Calculated properties

orthorhombic Cu2FeGeSe4 in Pmn21 / r2SCAN meta-GGA (remark: not the ground state) / net moment: 0.5 μB per atom
tetragonal ordered Hf0.2Zr0.8Zn in P4/mmm, -0.8% [100] uniaxial strain / r2SCAN meta-GGA / density of states within about 0.2 eV of the Fermi level: 0.250 states/eV per atom / energy relative to the unstrained cell: 0.260 meV/atom / uniaxial stress, positive in tension: -0.587 GPa
rhombohedral Ti4Mo3 in R-3m / r2SCAN+SOC / density of states within about 0.2 eV of the Fermi level: 1.485 states/eV per atom
CaLu2TiP4 in P2/m / vdW-DF-cx / calculated band gap: 0.0 eV
cubic LiLuNiSi in F-43m / DFT-LDA / calculated smallest direct gap: 1.127 eV
CoCrS2Br2, two-dimensional structure / r2SCAN meta-GGA / largest spin moment on one atom: 2.991 μB
Na2CdSiS4 in I-42m / GGA-PBEsol / bulk modulus: 41 GPa
GaAl3P2Sb2 in Amm2 / HISS / calculated smallest direct gap: 1.418 eV
trigonal Al3B3N3SbP2 in P31m, +1.5% equibiaxial strain in (0001) / PET-OMat-S (machine-learned potential) / energy relative to the unstrained cell: 5.927 meV/atom / mean in-plane stress, positive in tension: 4.992 GPa
Sr2SiCN4 in C2/m, -2.4% biaxial strain in the (001) plane, other dimensions held / GGA-PBEsol / calculated band gap: 1.5 eV
monoclinic ordered Sn0.25Si0.75O2 in C2, +4.5% equibiaxial strain in (001) / GGA-PBEsol / mean in-plane stress, positive in tension: 1.426 GPa
triclinic C16H22Br6F2Sb2Sn in P-1 / rVV10 (remark: without LO-TO splitting) / top optical phonon: 3127 cm⁻¹